Computed values

Compound & Space group & Functional & Atomic volume [A^3/atom] \\
\hline
PtAg$_{4}$ & I4/m, no. 87 & r2SCAN+D3(BJ) & 16.4 \\